{"formula": "monoclinic O8 Ti3 V1", "sg": "C2/m, no. 12", "case": "(100) in-plane biaxial strain of -1.5%", "xc": "PW91+U", "largest atomic spin magnetic moment [μB]": 0.958}
{"formula": "monoclinic K2 O19 V9", "sg": "C2/m, no. 12", "xc": "PBE+U", "largest atomic spin magnetic moment [μB]": 1.380}